rev-vdW-DF2 predicts that the band of the antisymmetric C-H stretch of CH3 bonded to N (the higher in wavenumber of 2 such; 2 modes per cell) at the reacting site after the step O-Mo(NMe2)3* → O-MoH(NMe2)2* + MeN=CH2 (earlier: Mo(NMe2)4 binds at O-H and loses NMe2 as HNMe2) on Q³ α-cristobalite SiO$_2$(101) surface (4.9 SiOH nm⁻²) (1.6 nm² cell) (remark: the product may have lower forms) has a mean length of the stretching bonds of 1.098 Å.